{"formula": "cubic Y2O3", "sg": "Ia-3, #206", "case": "vacancy–hafnium defect pair (V_{Y}–Hf_{Y}), charge -1, spin 1/2, on the Y site with 6 O at a mean 2.28 Å and the Y site with 6 O at a mean 2.28 Å, about C1 symmetry, nucleus: Y with 6 O at 2.11 to 2.40 Å, 2.4 Å from the atom with the most spin", "xc": "HSE06", "remark": "this charge is never the stable one; the isotropic part lacks core polarization", "smallest-magnitude principal component of A(⁸⁹Y) [MHz]": 3.91, "intermediate-magnitude principal component of A(⁸⁹Y) [MHz]": 5.76, "⁸⁹Y HFC principal value (largest in magnitude) [MHz]": 6.13}